AM05 gives ordered Al0.25In0.5Ga0.25Te0.25Se0.25S0.5 [Pm, #6] (remark: doubtful: the cell and its end members may not have kept one structure) a mixing enthalpy with respect to Pm In3GaTeSeS2 and Pm Al3GaTeSeS2 of 15.50 meV atom⁻¹. r²SCAN predicts that ordered Al0.5In0.25Ga0.25Te0.25Se0.25S0.5 [Pm, #6] (remark: doubtful: the cell and its end members may not have kept one structure) has a mixing enthalpy with respect to Pm In3GaTeSeS2 and Pm Al3GaTeSeS2 of -0.858 meV atom⁻¹.